First-principles data

Crystal  Symmetry  Method  Lowest optical phonon at the zone centre (negative if imaginary) [cm⁻¹]
cubic HfTe2  No. 227  DFT (PBEsol)  51.44